Computed values

At the transition-state theory on r2SCAN+rVV10 level, the reaction SiH4(g) → SiH3* + H* (dissociative adsorption) at the two atoms of one dimer (bare Si and bare Si) on clean Si(001)-2×1, strained by −1.5% in its plane (2.29 nm² cell) (remark: this method missed its lab check on barriers) shows a log₁₀ of the rate of crossing the barrier from the gas, per free site, in s⁻¹, at p = 1 Torr and T = 400 °C of 3.5, a log₁₀ of the rate of crossing the barrier from the gas, per free site, in s⁻¹, at p = 1 Torr and T = 600 °C of 3.5, a log₁₀ of the rate of crossing the barrier from the gas, per free site, in s⁻¹, at p = 1 Torr and T = 800 °C of 3.4, a log₁₀ of the rate of crossing the barrier from the gas, per free site, in s⁻¹, at p = 1 Torr and T = 1000 °C of 3.4, a log10 k_ads→TS (k in s⁻¹) at 400 °C of 10.1 and a log10 k_ads→TS (k in s⁻¹) at 600 °C of 10.5.